Formula & Symmetry & Method & Threshold energy for strong absorption (10 per micrometer) [eV] & R(589 nm) [%] & Refractive index at a wavelength of 589 nm & 589 nm extinction coefficient & Refractive index at a wavelength of 193 nm & 193 nm extinction coefficient \\
\hline
cubic RhBiS & P2$_1$3 & r2SCAN & 1.135 & 51.04 & 3.677 & 2.857 & 1.336 & 1.634 \\
orthorhombic Bi$_2$SnO$_5$ & Cmc2$_1$ & evGW@r2SCAN & 4.523 & 13.95 & 2.192 & 0.000 & 2.456 & 1.174 \\
monoclinic Ag$_2$Zn$_2$TeO$_6$ & C2/m & PBEsol & 3.267 & 16.02 & 2.333 & 0.062 & 1.887 & 0.990 \\
monoclinic ordered Zr$_{0.75}$Ti$_{0.25}$O$_2$ & Pm & TASK & 4.258 & 12.09 & 2.066 & 0.000 & 2.440 & 0.844 \\